Simulation summary

PET-MAD-S 1.6 (machine-learned potential) gives WTiO4 in I41md a GH of 99.45 GPa, a Hill Young's modulus EH of 263.6 GPa, an elastic stiffness c11 of 516.9 GPa, an elastic stiffness c12 of 48.26 GPa, an elastic stiffness c13 of 195.2 GPa and an elastic stiffness c33 of 353.5 GPa.
DFT-PBEsol gives SrHfSb2O8 in P-3 (on the lattice of SrHfP2O8) an avg. NN distance rNN of 1.957 Å and a mean distance between the antimony site and the 4 closest atoms of 1.876 Å.
DFT-r2SCAN gives MnFeIr2Co2In2 in P-4m2 (P-4m2 configuration, 33% heteroatomic pairs) an a of 4.306 Å, a lattice parameter c of 6.291 Å, a ρ of 12.00 g/cm^3 and an avg. NN distance rNN of 2.618 Å.
DFT-PBEsol gives La2Zr2O7 in Fd-3m (-1% biaxial strain in the (001) plane) an effective mass of electrons of 0.97 mₑ.
DFT-PBEsol predicts that CoNi2InSb in P-6m2 (+1.5% uniaxial strain along [1-100]) has an atomic volume of 15.1 Å³ per atom.
SevenNet-0 (machine-learned potential) gives ZrCo6P4 in P-6m2 an atomic volume of 11.5 Å³ per atom.
PET-OMat-S (machine-learned potential) predicts that NbWCr4 in Pmma has a heat of formation of 0.02 eV atom⁻¹.
DFT-HSE06 predicts that Hf2Pd3Au4 in C2/m has an atomic volume of 17.0 Å³ per atom.
DFT-PBEsol predicts that YGaSn in P6/mmm has a heat of formation of -0.46 eV atom⁻¹.
DFT-PBEsol gives Gd2AgZn in P4/mmm (-1% biaxial strain in the (001) plane) an atomic volume of 22.6 Å³ per atom.
TPSS gives MnCoNi6 in Pmm2 a net magnetization of 1.08 Bohr magnetons per atom.
DFT-r2SCAN predicts that Ca2Ni4AgSn3 in P-4m2 has a heat of formation of -0.30 eV atom⁻¹.
DFT-r2SCAN predicts that BaV4O6 in P4/mmm (remark: doubtful) has a reflectivity at 589 nm of 49.63 % and an imaginary part of the refractive index at 589 nm of 2.752.
B1WC gives Se2I in C2/m a calculated lowest direct band-gap energy E_dir of 1.502 eV.
DFT-r2SCAN predicts that Zr3Ge4 in Cmcm (biaxially strained by -1% in the (100) plane) has an a of 3.805 Å, a b of 9.958 Å, a lattice parameter c of 13.73 Å, a ρ of 7.205 g/cm^3, an avg. NN distance rNN of 2.686 Å and a shortest Ge nearest-neighbour distance of 2.595 Å.
DFT-r2SCAN predicts that AgCuZnSnSe4 in P1 has a heat of formation of -0.45 eV atom⁻¹.